r2SCAN run on YbP5 (space group P21/m) finished: logarithmic volume derivative of the magnetic moment = 1.22, B = 45.6 GPa
r2SCAN+rVV10 run on C13H6O4S5 (space group Cm) finished: heat of formation = -0.09 eV/atom